First-principles data

[HSE06 ΔSCF on r2SCAN+rVV10 geometries] clean MgO(100) slab, surface Mg atom (bonded to 5 O, and to O of the adsorbate; 0.1 Å above the adsorbate-free surface's top heavy atom) beside intact adsorbed acetic acid, adsorbed at an areal density of 0.71/nm² (remark: at best metastable, as a reacted form is lower): ΔBE(Mg 2p3/2) vs. the substrate peak = 0.63 eV
[r2SCAN ΔSCF on r2SCAN+rVV10 geometries] α-cristobalite SiO2(101) slab with single (Q3) silanols at a coverage of 4.9 nm⁻², Mg atom (bonded to 7 C, and to O of the surface) of intact adsorbed MgCp2, adsorbed at an areal density of 0.61/nm² (remark: not checked against measurements; partly dissociated, with a bond stretched by over 18%): core-level Mg 2p3/2 binding-energy shift (relative to Mg bonded to 10 C in gaseous MgCp2) = -0.26 eV, initial-state part of the Mg 2p3/2 shift (relative to Mg bonded to 10 C in gaseous MgCp2) = 0.43 eV, final-state (screening) part of the Mg 2p3/2 shift (relative to Mg bonded to 10 C in gaseous MgCp2) = -0.69 eV
[PBEsol ΔSCF on r2SCAN+rVV10 geometries] amorphous Si3N4 with NH2 and NH surface densities of 4.3 and 4.3 nm⁻², respectively, Mg atom (bonded to 6 C, and to 2 N of the surface) of intact adsorbed MgCp2, adsorbed at an areal density of 0.86/nm² (remark: not checked against measurements; one small patch, and a learned potential made the glass; the surface is metastable, as it has a lower form; partly dissociated, with a bond stretched by over 18%): core-level Mg 2p3/2 binding-energy shift (relative to Mg bonded to 10 C in gaseous MgCp2) = -2.49 eV